Calculated properties

When TiRuGe (001) (P4/nmm) (12.1 Å thick film) is calculated with PBEsol, the density of states within about 0.2 eV of the Fermi level is 0.472 states/eV per atom.